DFT results

atomic F adlayer on N-terminated ε-TaN(10-11), in-plane cell area 1.12 nm² by r²SCAN+rVV10//rev-vdW-DF2 (remark: not checked against measurements; the surface itself rearranges; may be far too high, as forms that rebuild the surface were set aside) -> average formation energy per adsorbate at a coverage of 17.9 nm⁻², relative to gas-phase F2 -4.13 eV
an adlayer of SiF on Si-terminated tetragonal WSi2(112), 1.24 nm² cell by RPBE//rev-vdW-DF2 (remark: not checked against measurements; the surface itself rearranges) -> E_f/adsorbate (mean) at 4.8 per nm², gas references HF, SiH4 and H2 -0.98 eV, E_f/adsorbate (mean) at 8.0 per nm², gas references HF, SiH4 and H2 -0.90 eV, E_f/adsorbate (mean) at 11.3 per nm², gas references HF, SiH4 and H2 -0.70 eV
Me-amd/CoSi(100) (Co/Si-terminated), 1.56 nm² cell, Me-amd: N,N'-dimethylacetamidinate by optB88-vdW//rev-vdW-DF2 (remark: not checked against measurements) -> E_f/adsorbate (mean) at 0.6 per nm², gas references CH4, NH3 and H2 2.26 eV, E_f/adsorbate (mean) at 1.3 per nm², gas references CH4, NH3 and H2 2.26 eV, E_f/adsorbate (mean) at 1.9 per nm², gas references CH4, NH3 and H2 2.28 eV, E_f/adsorbate (mean) at 2.6 per nm², gas references CH4, NH3 and H2 2.27 eV, E_f/adsorbate (mean) at 3.2 per nm², gas references CH4, NH3 and H2 2.55 eV, E_f/adsorbate (mean) at 3.8 per nm², gas references CH4, NH3 and H2 2.69 eV
adlayer of acac on Ru(0001), 1.02 nm² cell, acac: acetylacetonate by optB88-vdW//rev-vdW-DF2 (remark: not checked against measurements) -> E_f/adsorbate (mean) at 1.0 per nm², gas references CH4, H2O and H2 3.49 eV, E_f/adsorbate (mean) at 2.0 per nm², gas references CH4, H2O and H2 3.57 eV, E_f/adsorbate (mean) at 2.9 per nm², gas references CH4, H2O and H2 3.79 eV, E_f/adsorbate (mean) at 3.9 per nm², gas references CH4, H2O and H2 4.12 eV, E_f/adsorbate (mean) at 4.9 per nm², gas references CH4, H2O and H2 4.49 eV
Mo(110) surface with an ethylcyclopentadienyl adlayer, in-plane cell area 1.12 nm² by optB88-vdW//rev-vdW-DF2 (remark: not checked against measurements; at best metastable in rev-vdW-DF2; a forced packing, past saturation) -> average formation energy per adsorbed species at 4.5 per square nanometre, relative to CH4 and H2 in the gas phase 5.98 eV
an adlayer of CH3C on Si-terminated CoSi2(111), 1.12 nm² cell by rev-vdW-DF2 (remark: not checked against measurements; the surface itself rearranges; lies above a mixture of thinner and denser layers in rev-vdW-DF2) -> average formation energy per adsorbed species at 2.7 per square nanometre, relative to CH4 and H2 in the gas phase 2.38 eV, average formation energy per adsorbed species at 4.5 per square nanometre, relative to CH4 and H2 in the gas phase 2.34 eV
an adlayer of RuCp on Al-terminated RuAl(100), 1.07 nm² cell by rev-vdW-DF2 (remark: not checked against measurements; at best metastable in rev-vdW-DF2; a forced packing, past saturation) -> mean energy of formation per adsorbate from Ru(s), CH4(g) and H2(g) at 4.7 per nm² 5.84 eV
CH3C adsorbed on PtSi(011) with Si termination (axes b < a < c), in-plane cell area 1.58 nm² by optB88-vdW//rev-vdW-DF2 (remark: not checked against measurements; the surface itself rearranges; at best metastable in rev-vdW-DF2; lies above a mixture of thinner and denser layers in rev-vdW-DF2; may be far too high, as forms that rebuild the surface were set aside) -> average formation energy per adsorbed species at 6.3 per square nanometre, relative to CH4 and H2 in the gas phase 2.44 eV